First-principles data

Bi2InS4Cl [No. 12] | HSE06 (remark: doubtful: it relaxed to a cell whose proportions differ from the given one's by over 8%) | calculated smallest direct gap 2.726 eV
ordered AlP0.5As0.25Sb0.25 [No. 156] | HSE06 | calculated smallest direct gap 1.130 eV
Ca3Ag2F8 [No. 10] | HSE06 | calculated smallest direct gap 4.480 eV
(100) ordered InAs0.4Sb0.6 surface [No. 44], 9.0 Å film | HISS | calculated smallest direct gap 1.579 eV [expt.: bulk InAs0.4Sb0.6 (alloy, F-43m): optical gap = 0.1 eV (298 K, approximate composition of gap minimum; may be raised by Moss-Burstein shift, optical absorption)]
SrReO3 [No. 12] | HSE06 | calculated smallest direct gap 1.797 eV
(11-20) ordered Ca2NBr0.5I0.5 surface [No. 166], 9.3 Å film | HSE06 | calculated smallest direct gap 1.914 eV
ordered Mg0.4Cd0.6Se0.2Te0.8 [No. 160] | HSE06 | calculated smallest direct gap 1.489 eV
(11-20) ordered Cd0.25Zn0.75Se0.5Te0.5 surface [No. 156], 10.5 Å film | r2SCAN+D3(BJ)-ATM | calculated smallest direct gap 1.867 eV